Calculated properties

Calculations on ZrTl [P4/mmm] with DFT (r2SCAN) yield an unscreened Drude plasma energy of 5.38 eV, an unscreened plasma energy (minimum over polarisation directions) of 4.14 eV, a lowest-energy plasmon of 14.13 eV, a solar absorptance at zero transmittance of 46 %, a VLT (10 nm film) of 23 % and a spectral width of the indefinite-permittivity range of 0.00 eV.

Calculations on Hf$_{3}$Co$_{4}$Zn [#166] with DFT (r2SCAN) yield an unscreened Drude plasma energy of 3.60 eV, a lowest-energy plasmon of 15.00 eV, a solar absorptance at zero transmittance of 49 %, a VLT (10 nm film) of 23 %, a spectral width of the indefinite-permittivity range of 0.00 eV and an average interband dielectric loss factor ε″ over the 800–2500 nm band of 21.

With DFT (r2SCAN), we obtain for CaCo$_{2}$Zn [#160] an unscreened Drude plasma energy of 4.17 eV, an unscreened plasma energy (minimum over polarisation directions) of 2.45 eV, a lowest-energy plasmon of 12.07 eV, a solar absorptance at zero transmittance of 46 %, a VLT (10 nm film) of 29 % and a spectral width of the indefinite-permittivity range of 0.00 eV.

With DFT (r2SCAN), we obtain for SrAu$_{2}$Sn$_{2}$ [#139] an unscreened Drude plasma energy of 6.15 eV, an unscreened plasma energy (minimum over polarisation directions) of 4.76 eV, a lowest-energy plasmon of 11.94 eV, a −ε$_{1}$/ε$_{2}$ at 633 nm of 1.3, a solar absorptance at zero transmittance of 33 % and a VLT (10 nm film) of 49 %.

Calculations on MoN [#221] with DFT (r2SCAN) yield an unscreened Drude plasma energy of 5.32 eV, a lowest-energy plasmon of 14.18 eV, a −ε$_{1}$/ε$_{2}$ at 633 nm of 0.04, a solar absorptance at zero transmittance of 44 %, a VLT (10 nm film) of 21 % and an average interband dielectric loss factor ε″ over the 800–2500 nm band of 13.

With DFT (r2SCAN), we obtain for BaRh$_{5}$P$_{2}$ [#71] an unscreened Drude plasma energy of 3.55 eV, an unscreened plasma energy (minimum over polarisation directions) of 3.11 eV, a lowest-energy plasmon of 16.79 eV, a −ε$_{1}$/ε$_{2}$ at 633 nm of 0.06, a solar absorptance at zero transmittance of 41 % and a VLT (10 nm film) of 22 %.

Calculations on Ba$_{3}$Sr$_{2}$Pt$_{2}$ [#12] with DFT (r2SCAN) yield an unscreened Drude plasma energy of 2.05 eV, an unscreened plasma energy (minimum over polarisation directions) of 1.80 eV, a lowest-energy plasmon of 7.04 eV, a −ε$_{1}$/ε$_{2}$ at 633 nm of 0.54, a solar absorptance at zero transmittance of 47 % and a VLT (10 nm film) of 52 %.

With DFT (r2SCAN), we obtain for Y$_{3}$Mg$_{2}$Zn$_{2}$ [#12] an unscreened Drude plasma energy of 3.07 eV, an unscreened plasma energy (minimum over polarisation directions) of 2.78 eV, a lowest-energy plasmon of 12.16 eV, a −ε$_{1}$/ε$_{2}$ at 633 nm of 0.07, a solar absorptance at zero transmittance of 45 % and a VLT (10 nm film) of 29 %.

Calculations on La6SeS5 [C2/m] with r2SCAN+rVV10 yield an unscreened Drude plasma energy of 4.75 eV, an unscreened plasma energy (minimum over polarisation directions) of 4.43 eV, a lowest-energy plasmon of 11.77 eV, a −ε$_{1}$/ε$_{2}$ at 633 nm of 1.6, a solar absorptance at zero transmittance of 37 % and a VLT (10 nm film) of 78 %.

Calculations on CuZnS$_{2}$ [#115] with DFT (r2SCAN) yield an unscreened Drude plasma energy of 3.66 eV, an unscreened plasma energy (minimum over polarisation directions) of 2.98 eV, a lowest-energy plasmon of 2.02 eV, a width of the transparency window above the plasmon of 0.03 eV, a −ε$_{1}$/ε$_{2}$ at 633 nm of 0.09 and a solar absorptance at zero transmittance of 51 %.

Calculations on Zr$_{5}$Bi$_{3}$N [#193] with DFT (r2SCAN) yield an unscreened Drude plasma energy of 2.57 eV, an unscreened plasma energy (minimum over polarisation directions) of 1.80 eV, a lowest-energy plasmon of 16.85 eV, a solar absorptance at zero transmittance of 44 %, a VLT (10 nm film) of 23 % and a spectral width of the indefinite-permittivity range of 0.00 eV.

With DFT (r2SCAN), we obtain for MnFe$_{2}$ [#139] an unscreened Drude plasma energy of 2.60 eV, an unscreened plasma energy (minimum over polarisation directions) of 1.36 eV, a lowest-energy plasmon of 15.33 eV, a −ε$_{1}$/ε$_{2}$ at 633 nm of 0.20, a solar absorptance at zero transmittance of 35 % and a VLT (10 nm film) of 16 %.